{"formula": "silver bismuth tungstate (AgBiW2O8)", "sg": "I-4", "xc": "r²SCAN", "mean phonon frequency (Ag) [cm-1]": 89, "mean phonon frequency (Bi) [cm-1]": 81, "mean phonon frequency (W) [cm-1]": 185, "mean phonon frequency (O) [cm-1]": 434}
{"formula": "CuFNbO3", "sg": "P-1", "xc": "r²SCAN", "vibrational free energy (50 K) [meV/atom]": 65, "vibrational free energy (100 K) [meV/atom]": 64, "vibrational free energy (200 K) [meV/atom]": 54, "vibrational free energy (298 K) [meV/atom]": 37, "vibrational free energy (600 K) [meV/atom]": -52, "vibrational free energy (1000 K) [meV/atom]": -226}
{"formula": "Ca2S4Sn", "sg": "Pnma", "case": "600 K", "xc": "r2SCAN+rVV10", "lattice thermal conductivity within one 100 nm grain (a) [W/(m K)]": 1.0, "lattice thermal conductivity within one 100 nm grain (b) [W/(m K)]": 1.5, "lattice thermal conductivity within one 100 nm grain (c) [W/(m K)]": 1.6}
{"formula": "CsBr3", "sg": "Pnma", "case": "holes", "xc": "HSE06 with spin–orbit coupling", "Seebeck coefficient at 300 K (doping 1e+18 per cm³) [μV/K]": 702, "Seebeck coefficient at 300 K (doping 1e+19 per cm³) [μV/K]": 503, "Seebeck coefficient at 300 K (doping 1e+20 per cm³) [μV/K]": 306, "Seebeck coefficient at 300 K (doping 1e+21 per cm³) [μV/K]": 118}
{"formula": "Ca3Ga2P4", "sg": "Pnnm", "case": "600 K", "xc": "r²SCAN", "lattice thermal conductivity [W/(m K)]": 1.8, "isotopically pure lattice thermal conductivity [W/(m K)]": 1.8, "lattice thermal conductivity in 100 nm grains [W/(m K)]": 1.5, "lattice thermal diffusivity [mm²/s]": 1.0, "isochoric heat capacity [MJ/(m³ K)]": 1.83, "heat capacity weighted anharmonic linewidth percent of frequency": 3.6}
{"formula": "CoGeIn2O6", "sg": "R3", "xc": "r2SCAN+U", "rms displacement at 298 K (Co, c) [Å]": 0.080, "rms displacement at 298 K (Co, perpendicular to c) [Å]": 0.066, "rms displacement at 298 K (In, c) [Å]": 0.071, "rms displacement at 298 K (In, perpendicular to c) [Å]": 0.061, "rms displacement at 298 K (Ge, c) [Å]": 0.063, "rms displacement at 298 K (Ge, perpendicular to c) [Å]": 0.057}
{"formula": "B2K3O12Ta3", "sg": "P-62m", "case": "electron carriers", "xc": "r2SCAN with spin–orbit coupling", "highest power factor over relaxation time (with a coefficient of at least 100 microvolt per K, 300 K) [×10¹⁰ W/(m K² s)]": 3.6}
{"formula": "Li4SrP2", "sg": "R-3m", "xc": "r2SCAN with spin–orbit coupling", "undoped conductivity over relaxation time (900 K) [×10¹⁸ per Ω m s]": 0.0025}
{"formula": "Bi2S3Sb2", "sg": "R-3m", "xc": "r2SCAN+rVV10", "percent change of axes for 1 percent of volume (a)": 0.05, "percent change of axes for 1 percent of volume (c)": 0.91}
{"formula": "Lu6O17Si4", "sg": "P2/c", "xc": "r²SCAN", "remark": "without LO-TO splitting", "top optical phonon [cm-1]": 1042}
{"formula": "Ag8SF6", "sg": "R-3", "case": "holes", "xc": "r2SCAN with spin–orbit coupling", "remark": "The undoped crystal's own electrons and holes change the coefficient by 10 μV/K or more up to 10¹⁸ per cm³ at 300 K, up to 10²⁰ at 600 K and up to 10²⁰ at 900 K, and the second set's often at heavier doping and lower temperature too. Those values, of which some even have their sign reversed, hang on the gap, and on giving electrons and holes the same relaxation time. r2SCAN usually makes a gap too narrow. HSE06 gives these bands a gap of 1.08 eV", "highest power factor over relaxation time (300 K) [×10¹⁰ W/(m K² s)]": 20, "highest power factor over relaxation time (600 K) [×10¹⁰ W/(m K² s)]": 29, "highest power factor over relaxation time (900 K) [×10¹⁰ W/(m K² s)]": 28}
{"formula": "Ba2Cu3F2O4", "sg": "I4/mmm", "xc": "r²SCAN", "vibrational free energy (50 K) [meV/atom]": 45, "vibrational free energy (100 K) [meV/atom]": 42, "vibrational free energy (200 K) [meV/atom]": 26, "vibrational free energy (298 K) [meV/atom]": 1, "vibrational free energy (600 K) [meV/atom]": -117, "vibrational free energy (1000 K) [meV/atom]": -330}
{"formula": "CaGe2N4Zn", "sg": "I-4", "case": "600 K", "xc": "r²SCAN", "frequency below which heat is carried in 100 nm grains (50%) [cm-1]": 83, "frequency below which heat is carried in 100 nm grains (90%) [cm-1]": 225}
{"formula": "HgMg2Se4Zn", "sg": "I-42m", "case": "electron carriers", "xc": "r2SCAN with spin–orbit coupling", "highest power factor over relaxation time (300 K) [×10¹⁰ W/(m K² s)]": 1.6, "highest power factor over relaxation time (600 K) [×10¹⁰ W/(m K² s)]": 4.3, "highest power factor over relaxation time (900 K) [×10¹⁰ W/(m K² s)]": 7.7}
{"formula": "CdCsSe3Tb", "sg": "Cmcm", "case": "300 K", "xc": "r2SCAN+rVV10", "lattice thermal conductivity [W/(m K)]": 1.3, "isotopically pure lattice thermal conductivity [W/(m K)]": 1.3, "lattice thermal conductivity in 100 nm grains [W/(m K)]": 1.1, "lattice thermal diffusivity [mm²/s]": 1.0, "isochoric heat capacity [MJ/(m³ K)]": 1.29, "heat capacity weighted anharmonic linewidth percent of frequency": 1.9}
{"formula": "chalcopyrite lithium aluminum telluride", "xc": "r2SCAN+rVV10", "rms displacement along one axis at 0 K (Li) [Å]": 0.096, "rms displacement along one axis at 0 K (Al) [Å]": 0.055, "rms displacement along one axis at 0 K (Te) [Å]": 0.044}
{"formula": "CaO6TeZr", "sg": "P-31c", "xc": "r²SCAN", "static permittivity": 12.1}
{"formula": "hafnium oxysulfide (HfOS)", "sg": "P2_13", "xc": "r²SCAN", "rms displacement along one axis at 298 K (Hf) [Å]": 0.062, "rms displacement along one axis at 298 K (O) [Å]": 0.075, "rms displacement along one axis at 298 K (S) [Å]": 0.070}
{"formula": "catamarcaite (Cu6GeS8W)", "xc": "r²SCAN", "remark": "without LO-TO splitting", "top optical phonon [cm-1]": 441}
{"formula": "La3Mg2Sb3O14", "sg": "R-3m", "case": "holes", "xc": "HSE06 with spin–orbit coupling", "highest power factor over relaxation time (300 K) [×10¹⁰ W/(m K² s)]": 14, "highest power factor over relaxation time (600 K) [×10¹⁰ W/(m K² s)]": 24, "highest power factor over relaxation time (900 K) [×10¹⁰ W/(m K² s)]": 25}
{"formula": "InPSe3S", "sg": "P1", "case": "holes", "xc": "HSE06 with spin–orbit coupling", "Seebeck coefficient at 300 K (doping 1e+18 per cm³) [μV/K]": 463, "Seebeck coefficient at 300 K (doping 1e+19 per cm³) [μV/K]": 270, "Seebeck coefficient at 300 K (doping 1e+20 per cm³) [μV/K]": 119, "Seebeck coefficient at 300 K (doping 1e+21 per cm³) [μV/K]": 82}
{"formula": "CuGaHg2Te4", "sg": "I-42m", "case": "300 K", "xc": "r2SCAN+rVV10", "lattice thermal conductivity (a) [W/(m K)]": 1.6, "lattice thermal conductivity (b) [W/(m K)]": 1.6, "lattice thermal conductivity (c) [W/(m K)]": 0.98}
{"formula": "Ba2Bi2O13Si4", "sg": "C2/c", "case": "300 K", "xc": "r²SCAN", "cubic forces at classical thermal displacements percent of harmonic": 14, "four phonon percent of heat carrying phonons scattering": 13, "tunnelling percent of conductivity": 26}
{"formula": "O4Y2", "sg": "C2/m", "case": "600 K", "xc": "r²SCAN", "lattice thermal conductivity (a) [W/(m K)]": 8.2, "lattice thermal conductivity (b) [W/(m K)]": 8.4, "lattice thermal conductivity (c) [W/(m K)]": 7.3}
{"formula": "CrMgN4Zn2", "sg": "Pmn2_1", "xc": "r²SCAN", "elastic constant (C11) [GPa]": 242, "elastic constant (C12) [GPa]": 124, "elastic constant (C13) [GPa]": 107, "elastic constant (C22) [GPa]": 245, "elastic constant (C23) [GPa]": 101, "elastic constant (C33) [GPa]": 267}
{"formula": "Cs2TiCl6", "sg": "Fm-3m", "xc": "HSE06", "electronic permittivity": 3.06, "refractive index": 1.75, "birefringence": 0.000, "reflectance below the gap": 0.074, "electronic polarisability [Å³ per formula unit]": 25.4}
{"formula": "S3Sb4Se3", "sg": "P2_1/m", "xc": "r2SCAN+rVV10", "rms displacement along one axis at 0 K (Sb) [Å]": 0.044, "rms displacement along one axis at 0 K (Se) [Å]": 0.046, "rms displacement along one axis at 0 K (S) [Å]": 0.057}
{"formula": "half-Heusler AuMgSn", "xc": "r²SCAN", "phonon-limited resistivity at 300 K [μΩ cm]": 7.4}
{"formula": "chalcopyrite silver gallium sulfide", "xc": "r²SCAN", "remark": "signs depend on the cell's orientation", "electrons' part of the Pockels coefficient (r41) [pm/V]": -1.60, "electrons' part of the Pockels coefficient (r63) [pm/V]": -1.53}
{"formula": "AsMnSe4", "sg": "C2/m", "case": "300 K", "xc": "r2SCAN+rVV10", "cubic forces at classical thermal displacements percent of harmonic": 19, "four phonon percent of heat carrying phonons scattering": 6, "tunnelling percent of conductivity": 1}
{"formula": "CoAsS", "sg": "Pmn21", "xc": "r2SCAN with spin–orbit coupling", "remark": "The undoped crystal's own electrons and holes change the coefficient by 10 μV/K or more up to 10¹⁹ per cm³ at 300 K, up to 10²⁰ at 600 K and up to 10²⁰ at 900 K, and the second set's often at heavier doping and lower temperature too. Those values hang on the gap, and on giving electrons and holes the same relaxation time. r2SCAN usually makes a gap too narrow. HSE06 gives these bands a gap of 0.78 eV", "undoped Seebeck coefficient with scattering by density of states (300 K) [μV/K]": 138, "undoped Seebeck coefficient with scattering by density of states (600 K) [μV/K]": 105, "undoped Seebeck coefficient with scattering by density of states (900 K) [μV/K]": 90}
{"formula": "zinc phosphorus triselenide (Zn2P2Se6)", "sg": "R-3", "case": "free holes", "xc": "r2SCAN with spin–orbit coupling", "highest power factor over relaxation time (300 K) [×10¹⁰ W/(m K² s)]": 16, "highest power factor over relaxation time (600 K) [×10¹⁰ W/(m K² s)]": 28, "highest power factor over relaxation time (900 K) [×10¹⁰ W/(m K² s)]": 36}